Cd2SSe (space group R3m), neutral S interstitial, 28-atom cell, from the pure elements
functional: GGA-PBE
remark: doubtful: it includes the strain energy of another functional's geometry
E_f: 1.7 eV

NiCu (001) (space group P4/nmm, tetragonal), 21.1 Å film
functional: EAM (force field)
surface energy: 2.2 J m-2